Simulation summary

Sr2CoZnO2Se2 [P3m1] by r²SCAN => conduction-band effective mass 2.04 m0
thiourea phase V (CH4N2S) by HSE06+D3 => conduction-band effective mass 1.34 m0
Cd4HgSTe4 [#160] by HISS => conduction-band effective mass 0.10 m0
AuInS2 [#84], +1% biaxial strain in the (001) plane by MGGAC => conduction-band effective mass 1.45 m0